r²SCAN predicts that an O atom (neighbours Ga at 1.90 Å (which has 5 O), Zn at 1.97 Å (4 O), In at 2.19 Å (6 O), In at 2.23 Å (6 O)) in amorphous In-Ga-Zn-O (In:Ga:Zn = 3:2:1) (quenched structure 8, no defects) (remark: not checked against measurements; a learned potential made the glass) has a ΔE_B(O 1s, initial state) with respect to the pristine-film O average of 0.40 eV.
r2SCAN+rVV10 predicts that Nd:ZrO2 in the antipolar Pbca phase, 6.25 cation% Nd, with compensating V_O on 1.56% of O sites (ε_xx = ε_yy = 0% referred to the polar phase's (111) plane, this phase's own lowest-energy orientation, one SQS realization, Zr30Nd2O63) (remark: not checked against measurements) has a film energy relative to the polar orthorhombic phase (Pca2_1) film of -7.5 meV per formula unit.
PBEsol with a finer k-mesh on r2SCAN+rVV10 geometries gives (0001)-oriented wurtzite AlN between short-circuited (110)-oriented RuAl electrodes (8 cation planes thick, CsCl-type RuAl strained to fit the film, abrupt single-domain model, polarized from bottom to top, with one N moved from the film's outermost layer into the electrode at the top interface, one per 83 Å², neutral cell) (remark: not checked against measurements; the electrode is strained by up to 6.2%; an electrode reconstructed) an energy change on moving that nitrogen atom into the electrode of 2.40 eV.
r²SCAN gives a Zn atom (bonded to 3 O and 1 H; to 4 O without the defect; 1.71 Å from the defect) at an O vacancy holding one H (charge +1; as H on metal; the missing O was bonded to 4 Zn; nearest metals Zn at 1.9 Å, Zn at 2.0 Å, Zn at 2.1 Å, Zn at 3.1 Å and Zn at 3.1 Å) in amorphous In-Zn oxide (In:Zn = 1:5) (remark: not checked against measurements; a learned potential made the glass; without the cell's charged background, about 0.2 eV higher per unit of positive charge; with the core hole its sign may differ) a ΔE_B(Zn 1s, initial state) with respect to the pristine-film Zn average of 0.67 eV and a change in the atom's initial-state Zn 1s binding energy on introducing the defect of 0.42 eV.
r²SCAN predicts that the Ca_Ga substitutional defect near the Al2O3/GaN(0001) interface (3.3 Å deep in GaN, interface 1, Ga-face (0001) GaN/Al2O3) (remark: one site in one model; involves a charge at which the stack's own anions bond to each other; the same calculation in HSE06 missed its lab check) has a +1/-1 trap level above the GaN valence band edge of 0.17 eV.
transition-state theory on HSE06-D3(BJ)//r2SCAN+rVV10 predicts that the ligand transfer F* + HCOOH → HCOO* + HF, which hands HCOO to a top Zr atom (originally bonded to 5 F and 3 O) on fluorinated monoclinic ZrO2(-111), with 18.0 F per nm² (1.33 nm² cell) (remark: r2SCAN+rVV10 missed its lab check on barriers; the products lie above the transition state; the starting site has a lower form; the surface is metastable, as it has a lower form) has a lg(r/s⁻¹) per free surface site at 250 °C, starting from the gas at a pressure of 1 Torr of 3.0, a lg(r/s⁻¹) per free surface site at 350 °C, starting from the gas at a pressure of 1 Torr of 2.6, a common logarithm of the elementary-step rate constant in s⁻¹ at 150 °C, referenced to the adsorbed state of 2.2, a common logarithm of the elementary-step rate constant in s⁻¹ at 250 °C, referenced to the adsorbed state of 4.1 and a common logarithm of the elementary-step rate constant in s⁻¹ at 350 °C, referenced to the adsorbed state of 5.4.
HSE06 gives the (V_Ga + Ca_Ga) complex in wurtzite GaN (overall spin moment 2 μB when the defect charge is -2, 1 μB when it is -3) (remark: one charge is never the lowest (negative U); the pair isn't bound at some charges; such values missed their lab check) an emission linewidth at 0 K for electron capture by the -2 charge state of 0.41 eV and a PL FWHM (0 K, hole capture, initial charge -3) of 0.33 eV.
HSE06 on r2SCAN geometries gives an O atom (bonded to 3 In; 2.52 Å from the defect) at an O vacancy holding one H (charge -1; as H on metal; the missing O was bonded to 4 In; nearest metals In at 1.7 Å, In at 2.4 Å, In at 2.5 Å, In at 2.5 Å and Zn at 2.8 Å) in indium zinc oxide (amorphous, 2 In per 1 Zn) (remark: such values missed their lab check; a learned potential made the glass; it may ionize in a larger cell; metals trap two of the electrons, and in HSE06 such forms are almost never as stable as charge +1; includes a lasting rearrangement of the glass) a ¹⁷O NMR quadrupolar coupling parameter C_Q of 3.87 MHz.
HISS predicts that H interstitial near the interface of SiO2 and Si0.5Ge0.5(001) strained to Si (8.6 Å into the Si0.5Ge0.5 from interface 1, bonded to 1 Ge + 1 Si at charge +1, bonded to 1 Si at charge -1, Fermi level at the VBM of Si0.5Ge0.5, against H2 molecules) (remark: one site in one model; not checked against measurements) has a formation energy of the defect with charge q = -1 of 2.16 eV.
PBEsol ΔSCF on r2SCAN+rVV10 geometries gives a C atom (in C2H6In; bonded to 3 H and In; one of 2 alike) of the adsorbed product of the step S-H* + InMe3 → S-InMe2* + CH4 on zinc-blende ZnS(110) at one H2S per top Zn, of which 1/3 have split into SH and H (adsorption density 0.82 nm⁻²) (remark: its lab check passed, but had no case like this; the surface is metastable, as it has a lower form; the product may have lower forms) a C 1s binding energy (referenced to the vacuum level of the adsorbate-free surface, calibrated to one measured line) of 288.59 eV.
HSE06 gives tetragonal Lu2Au2In (space group P4/mbm) (remark: not checked against measurements; the lattice has imaginary phonons at 295 K in one or more functionals) a ρ₀λ product along a (constant mean free path approximation) of 28.3 ×10⁻¹⁶ Ω m², a product of bulk resistivity and electron mean free path for current along c, with constant mean free path of 8.85 ×10⁻¹⁶ Ω m² and a ρλ averaged over directions at constant λ of 16.3 ×10⁻¹⁶ Ω m².
DD-r2SCAN predicts that the (V_Al + Zn_Al) complex in corundum (Al2O3) (most stable configuration of each charge state) (remark: the supercell may bias an open shell's anisotropy; not checked against measurements) has a strain derivative of the defect formation energy, dE_f/dε, for biaxial tension in the (001) plane, q = -2, E_F at the VBM of -422 meV/%, a lowest slope of formation energy vs. tensile strain among defect orientations, uniaxial stress along [100], charge -2, Fermi level at the valence band maximum of -160 meV/% and an upper limit over orientations of the formation energy vs. tensile strain slope, uniaxial stress along [100], charge -2, Fermi energy at the valence band edge of -128 meV/%.
rev-vdW-DF2 gives Ru(cod)(CO)3 adsorbed on Ru(0001) precovered with 7.5 CO per nm² (1.59 nm² cell, cod: 1,5-cyclooctadiene) (remark: a ligand is bound by another atom than usual) a longest intra-adsorbate C-O bond length of 1.25 angstrom.
RPBE//rev-vdW-DF2 predicts that the reaction Al(EtCp)Cl2* → Al(EtCp)Cl* + Cl* on Al/Co-terminated CoAl(110) (remark: an adsorbate's ring lies on the surface, and has nearly left its metal) has an energy barrier for the surface reaction from the adsorbed initial state of 0.11 eV.
HSE06 gives Pt_Ge in rutile GeO2 (charge +1, spin 1/2, about D2h symmetry, nucleus: Ge with 6 O at 1.85 to 1.92 Å, 2.94 Å from the atom with the most spin, mean of 2 alike) (remark: the isotropic part lacks core polarization) a ⁷³Ge isotropic HF parameter a of 1.98 MHz and a ⁷³Ge dipolar hyperfine constant T (A∥ = a_iso + 2T) of -0.04 MHz.
r²SCAN gives an In atom (bonded to 5 O; 3.02 Å from the defect) at an O vacancy holding one H (charge +1; as H on metal; the missing O was bonded to 1 In and 2 Ga; nearest metals Ga at 1.7 Å, Ga at 2.2 Å, In at 2.3 Å, In at 3.0 Å and Zn at 3.4 Å) in amorphous In-Ga-Zn oxide (In:Ga:Zn = 2:1:1) (remark: not checked against measurements; a learned potential made the glass; without the cell's charged background, about 0.2 eV higher per unit of positive charge; with the core hole its sign may differ) a ΔE_B(In 1s, initial state) with respect to the pristine-film In average of 0.34 eV and a change in the atom's initial-state In 1s binding energy on introducing the defect of -0.06 eV.
RPBE//r2SCAN+rVV10 gives the etch step *TaO + *Cl → TaOCl(g) (the Ta is an adatom, and takes Cl from the terrace) on Cl-covered Ta(110) (4.9 Cl atoms per nm² on the terrace) (1.23 nm² surface cell) (remark: not checked against measurements; its electronic state is in doubt; other bonds change too; the open-shell product is less sure) a ΔE to the separated products of 3.78 eV, a desorption energy of the gaseous reaction product of 4.06 eV and a desorption energy of the gas-phase product from its most stable adsorbed configuration found of 4.20 eV.
HSE06 on r2SCAN geometries predicts that an O atom (bonded to 1 Ga and 2 Zn; 3.37 Å from the defect) at an O vacancy (charge +2; the missing O was bonded to 1 Ga and 2 Zn; nearest metals Zn at 2.2 Å, Zn at 2.3 Å, Ga at 2.7 Å, Ga at 3.1 Å and Zn at 3.3 Å) in gallium zinc oxide (amorphous, 1 Ga per 5 Zn) (remark: such values missed their lab check; a learned potential made the glass; includes a lasting rearrangement of the glass) has a ¹⁷O NMR quadrupolar coupling parameter C_Q of 5.24 MHz.
r²SCAN predicts that substitutional Na on the Zn site at the Zn-core 30° Shockley partial in cubic ZnSe (space group F-43m) (Burgers vector 1/6⟨112⟩, line along ⟨110⟩, glide plane (111), core structure: glide set, unreconstructed, one defect per 16.0 Å of line) has a Na nearest-neighbour distance at the dislocation core (q = -1) of 2.68 angstrom, a Löwdin charge on Na at the dislocation core in charge state -1 of 0.62 e, a core-centre distance of the minimum-energy site, charge -1 of 0.3 angstrom and an excess Voronoi volume, in the undecorated dislocation core, of the lowest-energy site for defect charge -1 of 14.5 %.
r2SCAN on r2SCAN+rVV10 geometries gives a C atom (in CH3; bonded to 3 H, and to Ti of the surface) of the adsorbed product of the step AlMe2(OiPr) → AlMe(OiPr)* + Me* on bare, unpassivated (100) TiN (adsorption density 0.86 nm⁻²) (remark: the program warned about the relaxation's electronic state; the product may have lower forms; the hole is probably overscreened in this small cell) a Q_Bader of C (final state, incl. core-hole charge) of -1.19 e and an increase in the adsorbate's Bader electron population with the core hole (an overestimate of the charge transfer) of 0.49.
r2SCAN+rVV10 predicts that Ta(NMe2)5 adsorbed on aminated monoclinic HfO2(001), with 3.8 bridging NH2 and 3.8 bridging OH per nm² (coverage 0.95 per nm², intact) (remark: not checked against measurements; the surface is metastable, as it has a lower form) has a ΔE_ads (negative means binding) of -1.13 eV.
PBEsol on r2SCAN+rVV10 geometries gives a zero-bias junction of w-Al0.67Sc0.33N(0001) with Ti-terminated TiN(111) on both sides (8 cation planes thick, ordered alloy with zigzag chains of the minority cation, rock-salt TiN strained to the film, abrupt single-domain model, W replacing the metal in the electrode's first plane at the top interface, P pointing away from the top interface) (remark: not checked against measurements; the electrode is strained by up to 5.6%; an electrode reconstructed) a shift of the top interface's electron barrier from the unmodified interface's of -0.02 eV.
r2SCAN on HSE06 geometries predicts that the (O_i + Ti_In) complex in bixbyite In2O3 (charge +2, spin 1/2, on the In site with 6 O at a mean 2.19 Å, about C1 symmetry, nucleus: O with 1 O at 1.31 Å, 1 Ti at 2.09 Å and 1 In at 2.29 Å, 1.31 Å from the atom with the most spin) (remark: in a test radical the isotropic part was over 25% off the all-electron value) has a ¹⁷O Fermi contact term of -51.6 MHz and an anisotropic part b of the ¹⁷O hyperfine interaction (A∥ = a_iso + 2b) of -68.9 MHz.
HSE06 on r2SCAN geometries gives a Ga atom (bonded to 4 O at 1.86 to 1.90 Å) in amorphous In-Ga-Zn-O (In:Ga:Zn = 2:3:1) (quenched structure 5, no defects) (remark: such values missed their lab check; a learned potential made the glass; the sign means little, as η is near 1) a C_Q(⁷¹Ga) of -13.7 MHz.
transition-state theory on RPBE//r2SCAN+rVV10 predicts that the reaction N-AlH2(NEtMe2)* + NH3 → N-AlH(NH2)(NEtMe2)* + H2 (co-reactant's ligand exchange; following N-H* + AlH3(NEtMe2) → N-AlH2(NEtMe2)* + H2; the grafted Al is bonded to one N and two NH2 of the surface) on AlN(10-10) with NH2 and H coadsorbed on all surface Al and N sites, respectively (one per site) (0.93 nm² supercell) (remark: r2SCAN+rVV10 missed its lab check on barriers; a ligand had already left the adsorbed group, unlike in the equation; the reference surface relaxed to a lower form; the starting fragment isn't quite the equation's) has a lg(r/s⁻¹) per vacant site for reaction from the gas phase at 100 °C and 1 Torr of -8.6, a lg(r/s⁻¹) per vacant site for reaction from the gas phase at 200 °C and 1 Torr of -6.5, a lg(r/s⁻¹) per vacant site for reaction from the gas phase at 300 °C and 1 Torr of -5.1 and a lg(r/s⁻¹) per vacant site for reaction from the gas phase at 400 °C and 1 Torr of -4.1.
r2SCAN+rVV10 gives the reaction Ge-S + H2 → Ge-H + H-S of one molecule with one Ge-S bond in amorphous GeS2 (at one 2.22 Å bond picked as typical, with the attacked Ge bonded to 4 S, and the leaving S to 2 Ge at an angle of 106° to the bond, in the product) (remark: a learned potential made the glass) a net charge on the attacked Ge by Bader partitioning of 1.39 e, a net Bader charge on the departing S of -0.31 e, a Bader charge of the molecule-derived attacking H of -0.24 e and a partial charge (Bader) on the transferred H of -0.01 e.
rev-vdW-DF2 gives the reaction Al(N(CH3)2)3* + Ni(tmeda)Cl2* → Al(N(CH3)2)3Cl* + Ni(tmeda)Cl* on Al-terminated NiAl(100) (tmeda: tetramethylethylenediamine) (remark: this method puts whole depositions too far uphill) an energy of reaction with all species adsorbed separately of -0.12 eV.
HSE06 on r2SCAN geometries gives an O atom (bonded to 1 In, 1 Ga and 2 Zn at 1.96 to 2.18 Å) in amorphous In-Ga-Zn-O (In:Ga:Zn = 2:1:2) (quenched structure 5, no defects) (remark: such values missed their lab check; a learned potential made the glass) a ¹⁷O NMR quadrupolar coupling parameter C_Q of -2.15 MHz.
rev-vdW-DF2 gives the band of the C-C stretch of CH3 bonded to C (mixed with the rock of CH3 bonded to C; the higher in wavenumber of 2 such; 2 modes per cell) at the reacting site after the step N-H* + Hf(NEtMe)4 → N-Hf(NEtMe)3* + HNEtMe on β-Si3N4(0001) with 6.0 NH2/nm² and 6.0 NH/nm² (cell area 1.5 nm²) (remark: such values missed their lab check in r2SCAN+rVV10; the product may have lower forms) an intensity-weighted mean harmonic frequency of 1030 cm⁻¹.
rev-vdW-DF2 gives dissociation of adsorbed cyclo[C(CH2CH3)(SiCl3)CHCHCHCH] into adsorbed cyclo[C(CH2CH3)(SiCl2)CHCHCHCH] and adsorbed Cl on the Ni/Si-terminated NiSi(010) slab (axis convention b < a < c) (remark: not checked against measurements) an energy of reaction with all species adsorbed separately of -1.23 eV.
optB88-vdW//rev-vdW-DF2 predicts that the reaction Al(CH3CH(CH2)CH3)(hfac)* → Al(hfac)* + CH3CH(CH2)CH3* on Al/Cu-terminated θ-CuAl2(101) (hfac: hexafluoroacetylacetonate) (remark: the same calculation in rev-vdW-DF2 missed its lab check) has an energy barrier for the surface reaction from the adsorbed initial state of 0.93 eV.
HSE06 (relaxed in HSE06) predicts that F interstitial in amorphous In-Zn-O (In:Zn = 1:1) (remark: a learned potential made the glass; not checked against measurements; a lower hop is often missed; one hop doesn't show how mobile it is) has a std. dev. over sites of the minimum single-hop F migration energy, charge state -1 of 0.43 eV.